| Compound | Space group | Method | Highest zone-centre vibration of the computed cell [cm⁻¹] |
|---|---|---|---|
| ZrTaNbN3 | C2/c, #15 | PET-MAD-S 1.6 (machine-learned potential) | 558.6 |